DFT results

Crystal & System & Theory & Remark & Isotropic hyperfine parameter a(⁶⁹Ga) [MHz] & Axial hyperfine coupling constant b of ⁶⁹Ga (with A∥ = a + 2b) [MHz] \\
\hline
gallium arsenide & (Zn_Ga–Ga_As) defect complex, charge 0, spin 1/2, about Cs symmetry, nucleus: Ga with 4 As at 2.45 to 2.46 Å, 6.16 Å from the atom with the most spin, mean of 2 alike & HSE06 & probably depends on the cell's size; the isotropic part lacks core polarization & 11.2 & 6.03 \\
monoclinic gallium(III) oxide & (v_O–Be_Ga) defect complex, charge 0, spin 1/2, on the Ga site with 4 O at a mean 1.84 Å and the O site with 3 Ga at a mean 1.91 Å, about Cs symmetry, nucleus: Ga with 6 O at 1.93 to 2.12 Å, 3.08 Å from the atom with the most spin, mean of 2 alike & HSE06 & this charge is never the stable one; the isotropic part lacks core polarization & 44.1 & 0.69 \\
alpha-aluminum oxide & (v_Al–Ga_Al) defect complex, charge -2, spin 1/2, about C1 symmetry, nucleus: Ga with 6 O at 1.81 to 2.19 Å, part of the defect, 4.13 Å from the atom with the most spin & DD-PBE0 on HSE06 geometries & the isotropic part lacks core polarization & -2.02 & 0.26 \\
gallium nitride & (O_N–Mn_Ga) defect complex, charge 0, spin 5/2, about Cs symmetry, nucleus: Ga with 4 N at 1.92 to 1.96 Å, 3.17 Å from the atom with the most spin, mean of 2 alike & DD-PBE0 on HSE06 geometries & the isotropic part lacks core polarization & 8.08 & 0.65 \\